1. CdAl₂GeAs₄ (No. 121): r²SCAN+rVV10 crystal density 4.72 g/cm³, energy relative to competing phases 8 meV atom⁻¹, crystal binding energy relative to isolated atoms 3.50 eV per atom
2. YAu₃ (001) surface (No. 59): r2SCAN vacuum work function 4.29 eV